LAK run on rock-salt CaTe [Fm-3m] (remark: doubtful: it includes the strain energy of another functional's geometry) finished: formation energy from the elements = -1.72 eV atom⁻¹; vs experimental value: formation enthalpy = -263.6 kJ/mol (B1, 298.15 K)
r2SCAN run on Ti2CN [P4/mmm] finished: electronic DOS in a window of about ±0.4 eV centered on the Fermi energy = 0.289 states/eV per atom
r2SCAN run on ordered Zr0.2Ti0.8N [Immm], (001)-oriented surface, thickness t = 15.1 Å finished: electronic DOS in a window of about ±0.2 eV centered on the Fermi energy = 0.422 states/eV per atom
PBEsol run on Al5InP3As3 [Cm], (010)-oriented surface, thickness t = 17.9 Å finished: valence band maximum below the vacuum level = 5.31 eV
PBE+D3(BJ) run on rhombohedral tungsten(IV) sulfide, two-dimensional (2D) nanosheet, 3-layer finished: electron effective mass = 0.64 m_e
LDA run on wurtzite magnesium monoxide [P63mc], (11-20)-oriented surface, thickness t = 5.0 Å (remark: doubtful: it includes the strain energy of another functional's geometry) finished: γ_surf = 1.70 J m⁻²; vs experimental value: MgO (Fm-3m): mean surface energy = 1 J/m² (298 K, in vacuum or inert gas)
PET-MAD-S 1.6+D3(BJ) (machine-learned potential) run on wurtzite zinc monoselenide [P63mc], (11-20)-oriented surface, thickness t = 4.0 Å finished: γ_surf = 0.48 J m⁻²; vs experimental value: ZnSe (F-43m): surface energy = 0.6 J/m² ((110) face, fracture energy, fracture experiments)
LDA run on L10 NiCu, (110)-oriented surface, thickness t = 10.5 Å finished: work function φ = 5.22 eV
LDA run on ZrTiS3Se [P3m1], Zr-site Hf, on 1 of 4 sublattice sites (remark: doubtful: it includes the strain energy of another functional's geometry) finished: substitution energy = -0.04 eV
RPBE+D3 run on AuCuSn2, (10-10) film, about 7 Å thick finished: work function φ = 4.07 eV
r2SCAN run on Ca2Be4As3P [P1], As-site Si (site 2 of 3), on 1 of 15 sublattice sites (remark: doubtful) finished: substitution energy = 2.26 eV
r2SCAN run on ZrO2, (100) film, about 10 Å thick, with S for the outermost O finished: valence band maximum below the vacuum level = 6.88 eV